Computed values

## the gas-phase ligand exchange SiH2(CH3)(N(CH3)2) + Al(CH3)3 → SiH(CH3)2(N(CH3)2) + AlH(CH3)2
ωB97X-D3(BJ) results
Si-H distance (reacting bond in the first reactant): 1.49 Å
Si-H Mayer bond order (reacting bond in the first reactant): 0.95
Hirshfeld charge on the Si in the first reactant: 0.36 e
Al-C distance (reacting bond in the second reactant): 1.96 Å
Al-C Mayer bond order (reacting bond in the second reactant): 1.05
Hirshfeld charge on the Al in the second reactant: 0.59 e

## formation of GeH₃SiHCl₂ from SiH₂Cl₂ and GeH₂ via gas-phase insertion
ωB97X-D3(BJ) results
Si-H distance (reacting bond in the first reactant): 1.47 Å
Si-H Mayer bond order (reacting bond in the first reactant): 0.94
Hirshfeld charge on the Si in the first reactant: 0.35 e

## intermediate in the aqueous cleavage of the Si-H bond of Si(SiH3)3-H (a cluster model of silicon) by HF2⁻, 4 further explicit waters, etchant at 1 mol/L, associative path; at this point: adduct
B3LYP-D4/C-PCM results
Si-H distance (bond to the leaving group): 1.492 Å
Si-F distance (new bond): 1.920 Å
angle between the new bond and the bond to the leaving group: 86 degrees

## initial complex of SiHCl₂CH₃ with Al(CH₃)₃ on the gas-phase ligand-exchange pathway to SiCl₂(CH₃)₂ + AlH(CH₃)₂, total electron spin 0
ωB97X-D3(BJ) results
Si-H distance (bond that the reaction breaks): 1.47 Å
Si-H Mayer bond order (bond that the reaction breaks): 0.94
Al-C distance (bond that the reaction breaks): 1.97 Å
Al-C Mayer bond order (bond that the reaction breaks): 1.02
Si-C distance (bond that the reaction forms): 3.60 Å
Si-C Mayer bond order (bond that the reaction forms): 0.02

## second intermediate in the aqueous cleavage of the Si-H bond of Si(SiH3)2F-H (a cluster model of silicon) by water (helped by H3PO4), 3 further explicit waters, etchant at 1 mol/L, associative path; at this point: adduct
B3LYP-D4/C-PCM results
Si-H distance (bond to the leaving group): 1.484 Å
Si-O distance (new bond): 2.041 Å
angle between the new bond and the bond to the leaving group: 85 degrees

## the second transition state in the aqueous oxidation of the Si-H bond of Si-H on the dimer of a nine-atom cage cut from Si(100) and capped with H (a cluster model of silicon) by H2O2 with NH3, 3 further explicit waters, etchant at 1 mol/L, its parts already together, multistep oxidation; at this point: H-O forms, Si-H breaks and O-O breaks
B3LYP-D4/C-PCM results
Si-H distance (bond to the leaving group): 1.579 Å
magnitude of the imaginary frequency: 645 cm-1

## intermediate in the aqueous cleavage of the Si-H bond of Si(OSiH3)2(SiH3)-H (a cluster model of silicon's native oxide) by water (helped by NH3), 3 further explicit waters, etchant at 1 mol/L, associative path; at this point: adduct
B3LYP-D4/C-PCM results
Si-H distance (bond to the leaving group): 1.499 Å

## oxidative addition reaction Ru(C₆H₆) + SiHCl₃ → RuH(SiCl₃)(C₆H₆) in the gas phase
ωB97X-D3(BJ) results
remark: an atom bridges the metal and another atom in the product
Si-H distance (broken bond, in the product): 2.26 Å
Si-H Mayer bond order (broken bond, in the product): 0.15
Ru-Si distance (new bond in the product): 2.21 Å
Ru-Si Mayer bond order (new bond in the product): 1.00
Ru-H distance (new bond in the product): 1.60 Å
Ru-H Mayer bond order (new bond in the product): 0.78

## the intermediate in the aqueous oxidation of the Si-H bond of SiH-H on an edge of a ten-atom cage cut from silicon and capped with H, as on a (100) face (a cluster model of silicon) by ClO⁻, 3 further explicit waters, etchant at 1 mol/L, multistep oxidation; at this point: adduct
B3LYP-D4/C-PCM results
Si-H distance (bond to the leaving group): 1.487 Å
Si-O distance (new bond): 2.354 Å
angle between the new bond and the bond to the leaving group: 73 degrees

## intermediate in the aqueous oxidation of the Si-H bond of SiH(SiH3)2-H (a cluster model of silicon) by H2O2, 1 further explicit water, etchant at 1 mol/L, multistep oxidation; at this point: adduct
B3LYP-D4/C-PCM results
Si-H distance (bond to the leaving group): 1.497 Å
Si-O distance (new bond): 2.072 Å
angle between the new bond and the bond to the leaving group: 75 degrees

## the reactant complex of the gas-phase ligand exchange SiH3N(CH3)2 + SnCl4 → SiH2ClN(CH3)2 + SnHCl3, singlet
ωB97X-D3(BJ) results
Si-H distance (bond that the reaction breaks): 1.47 Å
Si-H Mayer bond order (bond that the reaction breaks): 0.97
Sn-Cl distance (bond that the reaction breaks): 2.33 Å
Sn-Cl Mayer bond order (bond that the reaction breaks): 0.90
Si-Cl distance (bond that the reaction forms): 3.20 Å
Si-Cl Mayer bond order (bond that the reaction forms): 0.06

## gas-phase adduct of CoH(PF₃)₃ with SiH₂Cl₂ preceding oxidative addition to form CoH₂(SiHCl₂)(PF₃)₃, total electron spin 0
ωB97X-D3(BJ) results
Si-H distance (bond that the reaction breaks): 1.47 Å
Si-H Mayer bond order (bond that the reaction breaks): 0.95
Co-Si distance (bond that the reaction forms): 3.41 Å
Co-Si Mayer bond order (bond that the reaction forms): 0.05
Co-H distance (bond that the reaction forms): 3.54 Å
Co-H Mayer bond order (bond that the reaction forms): 0.00